{"formula": "CH3CH2CH2C adsorbed on Ru(0001)", "xc": "RPBE//rev-vdW-DF2", "remark": "the same calculation in rev-vdW-DF2 missed its lab check", "formation energy ΔE_f with respect to gaseous CH4 and H2 [eV]": 3.25}
{"formula": "Al(CH3)3* fragmentation step giving Al(CH3)2* + CH3* on an Cu(111) slab", "xc": "RPBE//rev-vdW-DF2", "remark": "only an estimate, as no saddle converged", "saddle-point energy with respect to the gaseous reactant [eV]": 0.52}